DFT results

Compound, Symmetry, Functional, Fermi-level DOS including spin-orbit effects [per eV per atom]
DyPtAs, P63/mmc, r²SCAN, 0.23
Th2Zn, "I4/mcm, tetragonal", r²SCAN, 0.84